Computed values

Formula; Space group; Case; Method; Remark; Result
TiHfCu2Ge4; P4mm, no. 99; -; DFT (PBEsol); without LO-TO splitting; highest zone-center phonon 256 cm-1
VGaF6; R-3; -; DFT (r2SCAN); -; largest spin moment on one atom 1.655 μB
ZrTiSb2; R-3m, no. 166; -; OFR2; -; "density of states within about 0.2 eV of the Fermi level 0.851 states/eV per atom; mean Fermi velocity 3.419 10⁵ m/s"
AlPOSe3; P1, no. 1; -; DFT (r2SCAN); -; "mean electronic relative permittivity 4.764; long-wavelength refractive index (mean over directions) 2.183"
Y2Sc6O; Fm-3m, no. 225; -; DFT (PBEsol); -; bulk modulus 51 GPa
ZnC4H4Se2S2; C2, no. 5; -; DD-PBE0; -; calculated band gap 3.8 eV
BaMoSbO6; P312, no. 149; -; rMS-RPBEl; -; density of states within about 0.2 eV of the Fermi level 0.272 states/eV per atom
BaFe2C2; I4/mmm; -3% biaxial strain in the (001) plane; SOGGA; -; lowest optical phonon at the zone centre (negative if imaginary) 98.46 cm⁻¹